rev-vdW-DF2//r²SCAN+rVV10 predicts that the reaction Si-H* + SiH3(NSi2H6) → Si-SiH3* + disilazane (ligand exchange on a hydrogen-ended surface) on hydrogen-passivated Si(100)-2×1 surface with one H bonded to each dimer Si atom (1.18 nm² cell) (remark: not checked against measurements) has a pre-reaction adsorption energy (negative = energetically favorable) of -0.49 eV, a final-state energy with the by-product desorbed, referenced to the isolated reactants of 0.17 eV, an energy change on going from infinitely separated reactants to surface-bound products, before any desorb of -0.13 eV and an energy of desorption of the volatile reaction product of 0.30 eV.